DFT results

monazite-type CaO4Se was studied in r²SCAN, where its rigidity modulus equals 34 GPa and its modulus of elasticity in tension equals 87 GPa.
Within r²SCAN+U, BaFe2O4 (Cmc21, no. 36) is found to have a bulk modulus B0 of 73 GPa.